Calculated properties

Crystal; Space group; System; Method; Result; experimental value
dysprosium orthogallate; P63cm, hexagonal; -; DFT-r2SCAN; "G-modulus 81 GPa; Young's modulus 210 GPa"; -
BeV2O6; P-1, triclinic; element: Li; r2SCAN+U; "average binding energy per Li atom in the voids 3.02 eV; average Li intercalation voltage 3.02 V; relative volume change on filling with lithium -8.5 %; moles of Li atoms taken up per mole of host formula units 1; energy of the Li-filled structure relative to competing phases 83 meV per atom"; -
LaTaNi2Si2; P63/mmc, hexagonal; -; DFT-r2SCAN; bulk modulus B 136 GPa; -
LaNiO3; R-3, rhombohedral; -; DFT-HSE06; calculated E_g 2.26 eV; LaNiO3 (phase not stated): band gap = 0 eV (metallic, no gap)